Simulation summary

Task: estimate the GGA-PBEsol result for the O/Rh(111) adsorption system (θ_O = 1/4 ML) (remark: the added element's arrangement is assumed).
Answer: mean d-band energy of surface-layer Rh relative to the Fermi energy -1.96 eV